DFT (PBEsol) predicts that Pb7Sn2 [P-31m, No. 162] (remark: doubtful) has a density of states within about 0.2 eV of the Fermi level of 0.424 states/eV per atom.